First-principles data

β-RuP₄ was studied in r2SCAN + spin-orbit coupling (remark: The undoped crystal's own electrons and holes change the coefficient by 10 μV/K or more up to 10¹⁸ per cm³ at 900 K, and the second set's often at heavier doping and lower temperature too. Those values hang on the gap, and on giving electrons and holes the same relaxation time. r2SCAN usually makes a gap too narrow. HSE06 gives these bands a gap of 1.92 eV), where its intrinsic σ/τ along the most conductive axis at 900 K equals 0.0060 ×10¹⁸ per Ω m s, its σ_2/τ (undoped, 900 K) equals 0.0036 ×10¹⁸ per Ω m s and its lowest principal conductivity over scattering time at 900 K without doping equals 0.0030 ×10¹⁸ per Ω m s.
hexagonal ErAgSn in P6₃mc, #186 was studied in r2SCAN + spin-orbit coupling (remark: The undoped crystal's own electrons and holes change the coefficient by 10 μV/K or more up to 10²⁰ per cm³ at 300 K, up to 10²⁰ at 600 K and up to 10²¹ at 900 K, and the second set's often at heavier doping and lower temperature too. Those values, of which some even have their sign reversed, hang on the overlap, and on giving electrons and holes the same relaxation time. r2SCAN can close a real gap. In the DFT code and without spin-orbit coupling, HSE06 gives these bands no gap), where its ratio of electrical conductivity to relaxation time at 300 K without doping equals 81 ×10¹⁸ per Ω m s, its ratio of electrical conductivity to relaxation time at 600 K without doping equals 81 ×10¹⁸ per Ω m s and its ratio of electrical conductivity to relaxation time at 900 K without doping equals 82 ×10¹⁸ per Ω m s.
tetragonal NiRhP in P4/nmm, #129 was studied in r2SCAN + spin-orbit coupling (remark: The undoped crystal's own electrons and holes change the coefficient by 10 μV/K or more up to 10²¹ per cm³ at 300 K, up to 10²¹ at 600 K and up to 10²¹ at 900 K, and the second set's often at heavier doping and lower temperature too. Those values, of which some even have their sign reversed, hang on the overlap, and on giving electrons and holes the same relaxation time. r2SCAN can close a real gap), where its undoped conductivity σ along lattice vector a divided by scattering time τ at 300 K equals 210 ×10¹⁸ per Ω m s, its undoped conductivity σ along lattice vector a divided by scattering time τ at 600 K equals 210 ×10¹⁸ per Ω m s, its undoped conductivity σ along lattice vector a divided by scattering time τ at 900 K equals 210 ×10¹⁸ per Ω m s, its ratio of c-axis electrical conductivity to relaxation time at 300 K without doping equals 190 ×10¹⁸ per Ω m s, its ratio of c-axis electrical conductivity to relaxation time at 600 K without doping equals 190 ×10¹⁸ per Ω m s and its ratio of c-axis electrical conductivity to relaxation time at 900 K without doping equals 190 ×10¹⁸ per Ω m s.
Within r2SCAN + spin-orbit coupling, monoclinic SnSe₅ in C2/m, #12 (remark: The undoped crystal's own electrons and holes change the coefficient by 10 μV/K or more up to 10¹⁸ per cm³ at 600 K and up to 10¹⁹ at 900 K, and the second set's often at heavier doping and lower temperature too. Those values, of which some even have their sign reversed, hang on the gap, and on giving electrons and holes the same relaxation time. r2SCAN usually makes a gap too narrow. HSE06 gives these bands a gap of 0.76 eV) is found to have a ratio of electrical conductivity to relaxation time at 300 K without doping of 0.00014 ×10¹⁸ per Ω m s, a ratio of electrical conductivity to relaxation time at 600 K without doping of 0.061 ×10¹⁸ per Ω m s and a ratio of electrical conductivity to relaxation time at 900 K without doping of 0.62 ×10¹⁸ per Ω m s.
Within HSE06 + spin-orbit coupling, orthorhombic Ag₃PTe₄ in Pmn2₁, #31 is found to have an undoped conductivity σ along lattice vector a divided by scattering time τ at 300 K of 4.7e-05 ×10¹⁸ per Ω m s, an undoped conductivity σ along lattice vector a divided by scattering time τ at 600 K of 0.026 ×10¹⁸ per Ω m s, an undoped conductivity σ along lattice vector a divided by scattering time τ at 900 K of 0.30 ×10¹⁸ per Ω m s, a ratio of b-axis electrical conductivity to relaxation time at 300 K without doping of 2.5e-05 ×10¹⁸ per Ω m s, a ratio of b-axis electrical conductivity to relaxation time at 600 K without doping of 0.011 ×10¹⁸ per Ω m s and a ratio of b-axis electrical conductivity to relaxation time at 900 K without doping of 0.12 ×10¹⁸ per Ω m s.
triclinic Cs₂PSe₅ in P1̄, #2 was studied in r2SCAN + spin-orbit coupling, where its intrinsic σ/τ along the most conductive axis at 900 K equals 0.00031 ×10¹⁸ per Ω m s, its σ_2/τ (undoped, 900 K) equals 0.00014 ×10¹⁸ per Ω m s and its lowest principal conductivity over scattering time at 900 K without doping equals 5.9e-05 ×10¹⁸ per Ω m s.
Within r2SCAN + spin-orbit coupling, Zn2OSe in I-42d (remark: The undoped crystal's own electrons and holes change the coefficient by 10 μV/K or more up to 10¹⁸ per cm³ at 900 K, and the second set's often at heavier doping and lower temperature too. Those values hang on the gap, and on giving electrons and holes the same relaxation time. r2SCAN usually makes a gap too narrow. HSE06 gives these bands a gap of 1.80 eV) is found to have an undoped conductivity σ along lattice vector a divided by scattering time τ at 900 K of 0.011 ×10¹⁸ per Ω m s and a ratio of c-axis electrical conductivity to relaxation time at 900 K without doping of 0.013 ×10¹⁸ per Ω m s.
Within HSE06 + spin-orbit coupling, orthorhombic BaCaMgSb₂ in Cmc2₁, #36 is found to have an undoped conductivity σ along lattice vector a divided by scattering time τ at 300 K of 6.4e-06 ×10¹⁸ per Ω m s, an undoped conductivity σ along lattice vector a divided by scattering time τ at 600 K of 0.0088 ×10¹⁸ per Ω m s, an undoped conductivity σ along lattice vector a divided by scattering time τ at 900 K of 0.13 ×10¹⁸ per Ω m s, a ratio of b-axis electrical conductivity to relaxation time at 300 K without doping of 2.1e-06 ×10¹⁸ per Ω m s, a ratio of b-axis electrical conductivity to relaxation time at 600 K without doping of 0.0028 ×10¹⁸ per Ω m s and a ratio of b-axis electrical conductivity to relaxation time at 900 K without doping of 0.039 ×10¹⁸ per Ω m s.
chalcopyrite Ga2AsP in I-42d was studied in r2SCAN + spin-orbit coupling, where its ratio of electrical conductivity to relaxation time at 900 K without doping equals 0.00068 ×10¹⁸ per Ω m s.
Within HSE06 + spin-orbit coupling, tetragonal SrSnTe₂ in P4/mmm, #123 is found to have an undoped conductivity σ along lattice vector a divided by scattering time τ at 300 K of 6.8e-05 ×10¹⁸ per Ω m s, an undoped conductivity σ along lattice vector a divided by scattering time τ at 600 K of 0.024 ×10¹⁸ per Ω m s, an undoped conductivity σ along lattice vector a divided by scattering time τ at 900 K of 0.25 ×10¹⁸ per Ω m s, a ratio of c-axis electrical conductivity to relaxation time at 300 K without doping of 5.2e-05 ×10¹⁸ per Ω m s, a ratio of c-axis electrical conductivity to relaxation time at 600 K without doping of 0.017 ×10¹⁸ per Ω m s and a ratio of c-axis electrical conductivity to relaxation time at 900 K without doping of 0.16 ×10¹⁸ per Ω m s.
Within r2SCAN + spin-orbit coupling, WO3 in P4/nmm (remark: The undoped crystal's own electrons and holes change the coefficient by 10 μV/K or more up to 10¹⁸ per cm³ at 600 K and up to 10¹⁹ at 900 K, and the second set's often at heavier doping and lower temperature too. Those values, of which some even have their sign reversed, hang on the gap, and on giving electrons and holes the same relaxation time. r2SCAN usually makes a gap too narrow. HSE06 gives these bands a gap of 1.70 eV) is found to have a ratio of electrical conductivity to relaxation time at 600 K without doping of 0.0039 ×10¹⁸ per Ω m s and a ratio of electrical conductivity to relaxation time at 900 K without doping of 0.11 ×10¹⁸ per Ω m s.
Within r2SCAN + spin-orbit coupling, CrB-type SrSi in Cmcm, #63 (remark: The undoped crystal's own electrons and holes change the coefficient by 10 μV/K or more up to 10²¹ per cm³ at 300 K, up to 10²¹ at 600 K and up to 10²¹ at 900 K, and the second set's often at heavier doping and lower temperature too. Those values, of which some even have their sign reversed, hang on the overlap, and on giving electrons and holes the same relaxation time. r2SCAN can close a real gap) is found to have a ratio of electrical conductivity to relaxation time at 300 K without doping of 110 ×10¹⁸ per Ω m s, a ratio of electrical conductivity to relaxation time at 600 K without doping of 110 ×10¹⁸ per Ω m s and a ratio of electrical conductivity to relaxation time at 900 K without doping of 110 ×10¹⁸ per Ω m s.